| Formula | Method | Remark | ΔE for moving the solute from its most stable bulk Cu site to the segregation site (negative = downhill) [eV] |
|---|---|---|---|
| O diffusion along the Σ13 (510)[001] symmetric tilt grain boundary in fcc Cu | r2SCAN | this method missed its lab check | -1.34 |